Simulation summary

[HISS] AcOH (space group R-3m), (10-10) facet, 3.6 Å thick film: computed lowest direct bandgap = 4.343 eV
[PBEsol] Ba3MgAg2 (space group P4/mmm), neutral silver antisite on the magnesium site (Ag_Mg), pure-element reservoirs, 24-atom supercell (remark: doubtful): formation energy = -0.06 eV